Simulation summary

## Lu3O4At (space group P4/mmm)
SCAN results
calculated lowest direct band-gap energy E_dir: 1.680 eV

## Hg5Mg3S8 (space group No. 160), pressure: 2 GPa
hybrid DFT (HSE06) results
calculated lowest direct band-gap energy E_dir: 1.355 eV